{"formula": "tantalum monoarsenide", "sg": "No. 109", "case": "freestanding 1.72-nm-thick (100)-oriented thin film, thickness 10 ML, temperature 300 K, current direction [001]", "xc": "r²SCAN", "remark": "not checked against measurements; very sensitive to the Fermi level", "ballistic conductance per width (Fermi level shifted by -0.2 eV) [G₀/nm]": 3.03, "ballistic conductance per width (Fermi level shifted by -0.1 eV) [G₀/nm]": 2.12, "ballistic conductance per width (Fermi level shifted by +0.1 eV) [G₀/nm]": 1.92, "ballistic conductance per width (Fermi level shifted by +0.2 eV) [G₀/nm]": 3.03}